[r²SCAN+U] FeZr2F11 [Ibam]: net magnetic moment μ = 0.00 μB per atom
[r²SCAN+U] Cs4Ag3CuF12 [Im-3m]: net magnetic moment μ = 0.00 μB per atom